Compound; Symmetry; Theory; r2SCAN phonon-mode CTE compensation ratio −α_neg/α_pos at 300 K [%]
CaHSeI; #46; r2SCAN; 0.0
BaCu₂SeS; #129; r2SCAN; 0.0